Calculated properties

## TaNbVN3 (P-6), +1% biaxial strain in the (11-20) plane
PBE results
remark: doubtful
N(E) within ~0.2 eV of EF: 0.191 states/eV per atom

## Ag
PBE results
N(E) within ~0.2 eV of EF: 0.274 states/eV per atom
mean magnitude of the group velocity on the Fermi surface: 13.95 10⁵ m/s
Hill-averaged shear modulus GH: 27.51 GPa
isotropic Young's modulus in the Voigt–Reuss–Hill (VRH) scheme: 74.96 GPa
elastic stiffness c44: 41.56 GPa
shear sound speed (polycrystalline): 1.655 km/s
measured: shear modulus 30.3 GPa (fcc), Young's modulus 75.8 GPa (298 K), C44 46.12 GPa (single crystal, 293 K, adiabatic), transverse speed of sound 1610 m/s (298 K)

## HfMoN2 (P-6m2)
PBEsol results
N(E) within ~0.2 eV of EF: 0.610 states/eV per atom
mean magnitude of the group velocity on the Fermi surface: 2.972 10⁵ m/s

## rock-salt AgF, +1% (110) biaxial strain
PBE results
remark: doubtful
N(E) within ~0.2 eV of EF: 0.178 states/eV per atom

## PtPbCSn (P3m1), at a pressure of 12 GPa
RPBE results
N(E) within ~0.2 eV of EF: 0.435 states/eV per atom

## WPb2 (P6222), at 0.5 GPa
r2SCAN results
N(E) within ~0.2 eV of EF: 0.573 states/eV per atom

## CoAgCu6 (P4/mmm)
PBE results
remark: doubtful
N(E) within ~0.2 eV of EF: 0.587 states/eV per atom
spin polarisation of the electronic states near the Fermi level: -55.89 %

## Ti2NbMoN4 (P3m1)
TPSS results
N(E) within ~0.2 eV of EF: 0.641 states/eV per atom